Computed values

InGaZnO4 quenched into the amorphous state at 270 K ps⁻¹, O atom (bonded to 1 In and 2 Zn; 3.81 Å from the defect) at interstitial H (charge -1; as a hydroxyl; nearest metals Zn at 2.4 Å, Ga at 2.4 Å, Ga at 2.5 Å, In at 2.7 Å and Zn at 2.7 Å) by DFT (r2SCAN) (remark: not checked against measurements; a learned potential made the glass; the structure isn't a minimum in HSE06; it may ionize in a larger cell; metals trap two of the electrons, and in HSE06 such forms are almost never as stable as charge +1; without the cell's charged background, about 0.2 eV higher per unit of positive charge; with the core hole its sign may differ) -> initial-state ΔBE(O 1s) vs. the O mean in the defect-free film -1.12 eV, initial-state ΔBE(O 1s) vs. the same atom without the defect 0.02 eV